{"formula": "Fe2Si", "sg": "P4/mmm", "case": "(110)-oriented surface, t_film = 7.8 Å", "xc": "SevenNet-0 (machine-learned potential)", "surface energy per unit area [J m⁻²]": 1.5}
{"formula": "NbAu4Ag", "sg": "P4/mmm", "case": "(110)-oriented surface, t_film = 4.1 Å", "xc": "HSE06 hybrid DFT", "remark": "doubtful: it includes the strain energy of another functional's geometry", "surface energy per unit area [J m⁻²]": 1.2}